BaPbHfZrO6 (space group Pmmm, #47) was studied in PBEsol (remark: doubtful: the cell and its end members may not have kept one structure), where its energy relative to the composition-weighted average of Ba2HfZrO6 and Pb2HfZrO6 in their P4/mmm forms equals 0.355 meV per atom.